First-principles data

Calculations on the conversion of adsorbed Ir(acac)3 into adsorbed Ir(acac)2 plus adsorbed acac on Ir(111) covered beforehand with 3.7 NH per nm² (1.61 nm² cell, acac: acetylacetonate) with harmonic transition-state theory on RPBE//rev-vdW-DF2 (remark: the layer has a lower arrangement that the search missed; the search may have missed a lower arrangement of the layer; may be too fast, as any rise to the separated fragments isn't counted; the reactant is unbound in this method, so this means little) yield a log10 of the forward rate coefficient in s⁻¹ at 200 °C of -5.7, a log10 of the forward rate coefficient in s⁻¹ at 300 °C of -2.3 and a log10 of the forward rate coefficient in s⁻¹ at 400 °C of 0.1. Calculations on the reaction MoCp(CO)2(NO)* + O* → Mo(CO)2(NO)* + cyclo[CH(O)CHCHCHCH]* on Mo(110) precovered with 4.6 O per nm² (1.75 nm² cell) with harmonic transition-state theory on optB88-vdW//rev-vdW-DF2 (remark: the same calculation in rev-vdW-DF2 missed its lab check on clean surfaces' barriers; only an estimate, as no saddle converged; may be too fast, as any rise to the separated fragments isn't counted; further bonds break past the saddle) yield a common logarithm of the rate constant of the forward reaction in s⁻¹ per site, at 200 °C and unit coverages of -33.1, a common logarithm of the rate constant of the forward reaction in s⁻¹ per site, at 300 °C and unit coverages of -24.8 and a common logarithm of the rate constant of the forward reaction in s⁻¹ per site, at 400 °C and unit coverages of -19.0. With harmonic transition-state theory on RPBE//rev-vdW-DF2, we obtain for the reaction Al(CH3)3* + RuF5* → Al(CH3)3F* + RuF4* on Ru(0001) (remark: a lower path, on which other bonds change too, may exist; the barrier may be far too high, as the top wasn't joined to the reactant; no saddle, as the path falls straight to the products; further bonds break past the saddle) a common logarithm of the rate constant of the forward reaction in s⁻¹ per site, at 200 °C and unit coverages of 5.0, a common logarithm of the rate constant of the forward reaction in s⁻¹ per site, at 300 °C and unit coverages of 6.3 and a common logarithm of the rate constant of the forward reaction in s⁻¹ per site, at 400 °C and unit coverages of 7.3. Calculations on the reaction CH<sub>3</sub>OH* → CH<sub>3</sub>O* + H* on Rh(111) precovered with 1.3 hfac per nm² (1.57 nm² cell, hfac: hexafluoroacetylacetonate) with harmonic transition-state theory on rev-vdW-DF2 (remark: this method missed its lab check on clean surfaces' barriers; the barrier may be too high, as the path starts above the reactants' lowest state) yield a log10 of the forward rate coefficient in s⁻¹ at 200 °C of 2.3, a log10 of the forward rate coefficient in s⁻¹ at 300 °C of 4.3, a log10 of the forward rate coefficient in s⁻¹ at 400 °C of 5.7 and a log10 of the site-normalized backward rate constant in s⁻¹ at unit coverages, 300 °C of 4.4.